HSE06 predicts that a random solid solution of Sc0.5Y0.5AlO3 in Pnma, No. 62 has a computed band gap with spin-orbit coupling of 6.58 eV.
r²SCAN with HSE06 band edges gives the point defect Cd(Na) in Na3Cd2AsO6 in C2/m, No. 12 (2a site at (0, 0, 0)) (remark: further charges may be stable) a unpaired electrons (charge +1) of 0.00 and a unpaired electrons (charge 0) of 1.
r²SCAN+U gives a neutral O vacancy in SrVO3 in P21/m (site 2e at 0.52 0.25 0.12, O-rich) a formation energy of 5.6 eV.
HSE06 predicts that the point defect Cl(O) in ZnWO3F2 in Cmcm, No. 63 (8f (0, 0.16, 0.11)) has a transition level above valence band (+1/0) of 3.71 eV and a transition level below conduction band (+1/0) of 1.33 eV.